DFT results

DFT-PBEsol predicts that rhombohedral CoCu (space group R-3m) (remark: doubtful) has a density of states N(E) averaged over approximately E_F ± 0.2 eV of 0.988 states/eV per atom and a spin polarisation of the electronic states near the Fermi level of -64.95 %.

DFT (LDA) gives orthorhombic TiWO5 (space group Amm2) a density of states N(E) averaged over approximately E_F ± 0.2 eV of 0.106 states/eV per atom.

DFT (r2SCAN) gives tetragonal ordered PbSn0.5Ge0.5 (space group P-4m2) (-1% strain applied along the [110] axis) a density of states N(E) averaged over approximately E_F ± 0.2 eV of 0.171 states/eV per atom, an average Fermi velocity of 6.643 10⁵ m/s, an E_strained − E_unstrained of 0.316 meV/atom and a σ_uniaxial (tensile > 0) of -0.286 GPa.

DFT-PBE predicts that cubic InS (space group Fm-3m) has a density of states N(E) averaged over approximately E_F ± 0.2 eV of 0.510 states/eV per atom, an average Fermi velocity of 7.499 10⁵ m/s and a ΔE relative to Pnnm of 109.2 meV/atom.

DFT-PBE gives EuCo2Si2 (space group I4/mmm) (-1% biaxial strain in the (001) plane) (remark: doubtful) a density of states N(E) averaged over approximately E_F ± 0.2 eV of 0.972 states/eV per atom and a spin polarisation of the electronic states near the Fermi level of 50.81 %.

DFT-PBEsol predicts that A15 Mo3Si (space group Pm-3n) has a density of states N(E) averaged over approximately E_F ± 0.2 eV of 0.408 states/eV per atom.

DFT-PBE gives trigonal ordered W0.5Mo0.5N (space group P-3m1) a density of states N(E) averaged over approximately E_F ± 0.2 eV of 0.448 states/eV per atom and an average Fermi velocity of 7.227 10⁵ m/s.

r2SCAN+rVV10 predicts that SnGeTe4 (space group P-3m1) (remark: doubtful) has a density of states N(E) averaged over approximately E_F ± 0.2 eV of 0.671 states/eV per atom.

optB86b-vdW gives orthorhombic Au2AgGe (space group Amm2) (keeping the Au2AgSn lattice) a density of states N(E) averaged over approximately E_F ± 0.2 eV of 0.371 states/eV per atom.

RPBE gives monoclinic LaScTiBiO6 (space group Pm) (remark: doubtful) a density of states N(E) averaged over approximately E_F ± 0.2 eV of 0.043 states/eV per atom.

DFT-PBEsol predicts that WC-type CrC has a density of states N(E) averaged over approximately E_F ± 0.2 eV of 0.314 states/eV per atom and an average Fermi velocity of 3.813 10⁵ m/s.

DFT (r2SCAN) predicts that a two-dimensional structure of Zr2VWSe8 (biaxial in-plane strain ε = +3.6%) (remark: not the ground state) has a density of states N(E) averaged over approximately E_F ± 0.2 eV of 0.382 states/eV per atom, a spin polarisation of the electronic states near the Fermi level of 75.72 % and a maximum local spin moment of 1.738 μ_B.

DFT-PBEsol gives tetragonal CoSi2 (space group P4/mmm) a density of states N(E) averaged over approximately E_F ± 0.2 eV of 0.578 states/eV per atom and a maximum local spin moment of 0.103 μ_B.

revPBE gives C40 NbSi2 (ε = +3% along [1-100], all other strain components zero) a density of states N(E) averaged over approximately E_F ± 0.2 eV of 0.379 states/eV per atom.

DFT-PBE predicts that LaCrGe2 (space group Cmcm) has a density of states N(E) averaged over approximately E_F ± 0.2 eV of 0.557 states/eV per atom, a spin polarisation of the electronic states near the Fermi level of -9.82 % and a maximum local spin moment of 3.182 μ_B.

DFT (r2SCAN) predicts that anti-CdI2-type W2C (under biaxial strain of +1.6% in the (0001) plane) has a density of states N(E) averaged over approximately E_F ± 0.2 eV of 0.438 states/eV per atom, an average Fermi velocity of 7.198 10⁵ m/s, an E_strained − E_unstrained of 8.921 meV/atom and an average in-plane stress (σ_xx + σ_yy)/2 (tensile > 0) of 7.162 GPa.

DFT-PBEsol gives monoclinic HfCo2PdSi4 (space group Pm) a density of states N(E) averaged over approximately E_F ± 0.2 eV of 0.448 states/eV per atom.

DFT-PBE predicts that Si3CGe2 (space group P3m1) (-4.5% biaxial strain in the (0001) plane) has a density of states N(E) averaged over approximately E_F ± 0.2 eV of 0.248 states/eV per atom.

DFT (LDA) predicts that hexagonal TiMoS2Te2 (space group P-6m2) (under biaxial strain of +1.5% in the (0001) plane) has a density of states N(E) averaged over approximately E_F ± 0.2 eV of 0.682 states/eV per atom, an E_strained − E_unstrained of 2.971 meV/atom and an average in-plane stress (σ_xx + σ_yy)/2 (tensile > 0) of 1.510 GPa.

optB88-vdW predicts that orthorhombic RuPd2Co3Si3 (space group Amm2) has a density of states N(E) averaged over approximately E_F ± 0.2 eV of 0.873 states/eV per atom, a spin polarisation of the electronic states near the Fermi level of -31.13 % and a maximum local spin moment of 0.796 μ_B.

PW91 predicts that tetragonal Fe2Pd (space group I4/mmm) has a density of states N(E) averaged over approximately E_F ± 0.2 eV of 0.807 states/eV per atom, an average Fermi velocity of 3.517 10⁵ m/s, a spin polarisation of the electronic states near the Fermi level of -59.93 % and a maximum local spin moment of 2.749 μ_B.

DFT-PBE gives Pt6SnGeSi (space group P-6) a density of states N(E) averaged over approximately E_F ± 0.2 eV of 0.194 states/eV per atom.

DFT-PBEsol gives orthorhombic TaNbCN (space group Pmm2) a density of states N(E) averaged over approximately E_F ± 0.2 eV of 0.518 states/eV per atom, an average Fermi velocity of 3.842 10⁵ m/s, a Hill-averaged shear modulus G_H of 195.7 GPa, a VRH-averaged elastic modulus E of 487.8 GPa, a Poisson's ratio (Voigt–Reuss–Hill average) of 0.246 and a v_L (polycrystal) of 7.150 km s⁻¹.

LDA (VWN) predicts that MnTe2 (space group P63/mmc) has a density of states N(E) averaged over approximately E_F ± 0.2 eV of 0.883 states/eV per atom, a spin polarisation of the electronic states near the Fermi level of -35.47 % and a maximum local spin moment of 2.682 μ_B. As measured, MnTe2 (cubic, Pa-3) has an ordered moment of 5 μB (for Mn, 4.2 K).